Calculated properties

Q: What does PET-OMAD-S (machine-learned potential) give for HfY4N5 (space group I4/m)?
A: The lowest zone-centre optic mode frequency (negative when imaginary) is 77.34 cm-1.

Q: What does DFT-PBEsol give for PdRu2Hf3 (space group P4/mmm)?
A: The electronic DOS in a window of about ±0.2 eV centered on the Fermi energy is 0.583 states/eV per atom, the Hill shear modulus is 68.39 GPa, the VRH Young's modulus is 183.3 GPa, the elastic tensor component C11 is 316.1 GPa, the elastic tensor component C12 is 118.7 GPa and the elastic tensor component C13 is 157.4 GPa.

Task: estimate the DFT-PBEsol result for Fe4NbHf5 (space group P4/mmm).
Answer: E_f -0.25 eV atom⁻¹

Task: estimate the DFT-r2SCAN result for a neutral Hf monovacancy (next to 6 Hf, 3 Nb and 3 Ti) in Nb3Ti3Hf2C4 (space group P3m1) (48-atom host supercell).
Answer: mean radial shift ⟨Δr⟩ of the defect's first neighbours (negative if inward) -0.011 angstrom and largest displacement magnitude among host-lattice atoms 0.072 angstrom

Task: estimate the HISS result for ordered Mg0.4Cd0.6S0.8Te0.2 (space group R3m).
Answer: electron effective mass m* 0.22 mₑ

Q: What does r2SCAN+D3(BJ)-ATM give for Zr3Sc2N4 (space group P-3m1)?
A: The volume per atom is 13.0 Å³ per atom.

Q: What does DFT-r2SCAN give for the (101) surface of Al5Ni4Ru (space group P4/mmm) (11.4 Å thick layer)?
A: The E_vac − E_F is 4.38 eV.

Q: What does DFT-r2SCAN give for a neutral Zr interstitial in Zr4Ag (space group I4/mmm) (25-atom cell, Zr-rich)?
A: The defect formation energy is 3.92 eV.